Computed values

At the MS1 level, C40 tantalum digermanide shows a formation energy per atom of -0.28 eV per atom.
According to r²SCAN, O4 V1 W1 (I4₁md) (+1.5% uniaxial strain parallel to [100]) has a cell length c of 5.579 Å, a calculated density of 7.837 g cm⁻³, an avg. NN distance rNN of 1.938 Å, a shortest bond length from V to its first coordination sphere of 1.877 Å, a maximum first-shell V–neighbour separation r_max of 2.149 Å and a mean transverse normal strain of -0.336 %.
According to LDA, Ge2 Nb1 Si2 W1 (C2/m) has a cell volume per atom of 14.4 Å3/atom.
According to MACE-MPA-0 (machine-learned potential), Ba2Y2Sn2O (I4/mmm) has a formation energy per atom of -1.44 eV per atom.
According to r²SCAN, Mo6 Ta2 W1 (C2/m) has a cell volume per atom of 16.1 Å3/atom.
According to r²SCAN, Mo1 Ta4 Zr1 (Amm2) (biaxial ε∥ = +3%, (010) plane) has an a-axis lattice constant of 4.887 Å, a cell length b of 3.164 Å, a cell length c of 14.48 Å, a calculated density of 13.52 g cm⁻³, an avg. NN distance rNN of 2.798 Å and a shortest bond length from Ta to its first coordination sphere of 2.768 Å.
At the rSCAN level, Cu2 Ga1 O4 Sc1 (P3̄m1) shows a theoretical smallest valence-to-conduction band gap at the same k-point of 1.995 eV.
At the PET-MAD-S 1.6 (machine-learned potential) level, As1 Cs1 Na2 O4 (I4̄2m) (remark: without LO-TO splitting) shows a highest Γ-point phonon frequency of 792 cm⁻¹.
At the LDA level, Re1 S4 V1 (R3m) shows an average DOS within approximately ±0.2 eV of the Fermi level of 0.805 states/eV per atom.
At the HSE12 level, Cd1 S1 Te2 Zn2 (C222) shows a theoretical bandgap of 0.94 eV.
At the r2SCAN+D3(BJ) level, CO₂ (carbon dioxide) (Pnma) (initial space group Pna21) shows an energy difference ΔE with respect to the Pnma phase of 0.00 meV per atom.
According to r²SCAN, Al2 Co6 Mg3 Si1 (Immm) (under 1.5 GPa pressure) has a maximum first-shell Mg–neighbour separation r_max of 2.860 Å and a dilatation ΔV/V of -0.904 %.